First-principles data

With DFT (r2SCAN), we obtain for InAl3P2SbAs [Amm2, no. 38] (under an applied pressure of 1.5 GPa) a lowest zone-centre optic mode frequency (negative when imaginary) of 34.81 cm⁻¹.